1. monoclinic hafnium(IV) oxide [P2₁/c, monoclinic], C_O-Sc_Hf pair, charge +1, spin 1, on the O site with 3 Hf at a mean 2.08 Å, about C1 symmetry, nucleus: Hf with 6 O at 2.04 to 2.27 Å and 1 C at 2.46 Å, 2.46 Å from the atom with the most spin: DD-PBE0 on HSE06 geometries (remark: the ground state is unsure; the isotropic part lacks core polarization) isotropic hyperfine coupling constant of ¹⁷⁷Hf 49.9 MHz, ¹⁷⁷Hf anisotropic hyperfine parameter b (A∥ = a + 2b) 4.80 MHz